## triclinic Pd2F5 (P-1, #2), neutral V_Pd center (site 2 of 2), 28-atom supercell, F-rich conditions
HSE results
remark: doubtful: it includes the strain energy of another functional's geometry
ΔE_f: -3.43 eV

## orthorhombic Tl3FrI4 (Cmmm, #65), neutral V_Tl center (site 2 of 2), supercell size: 32 atoms, reference: pure elements
HSE results
remark: doubtful: it includes the strain energy of another functional's geometry
ΔE_f: 2.28 eV

## triclinic Cd3Pb3S5Se (P1, #1), neutral V_S center (site 4 of 5), supercell size: 24 atoms, reference: pure elements
LDA results
remark: doubtful: it includes the strain energy of another functional's geometry
ΔE_f: 2.63 eV

## Zr2ZnSi (Amm2), neutral Si vacancy, 28-atom cell, from the pure elements
SevenNet-l3i5 (machine-learned potential) results
ΔE_f: 3.01 eV

## orthorhombic In2Mg5Sr (Immm, #71), neutral Mg_In center, supercell size: 24 atoms, reference: pure elements
r2SCAN+D3(BJ) results
remark: doubtful: it includes the strain energy of another functional's geometry
ΔE_f: 1.20 eV

## tetragonal Cr3Mo2Ta3N4 (P4mm, #99), neutral V_Mo center (site 1 of 2), supercell size: 48 atoms, reference: pure elements
GGA-PBEsol results
ΔE_f: 3.60 eV

## monoclinic Al5Cu3Ir2 (C2/m, #12), neutral V_Al center (next to 5 Al, 4 Cu and 2 Ir), supercell size: 30 atoms, reference: pure elements
SevenNet-0 (machine-learned potential) results
ΔE_f: 1.71 eV

## trigonal Mn3Se4Te2 (P3m1, #156), neutral Te_Se center (site 1 of 4), supercell size: 36 atoms, reference: pure elements
LDA results
remark: doubtful: it includes the strain energy of another functional's geometry
ΔE_f: 0.10 eV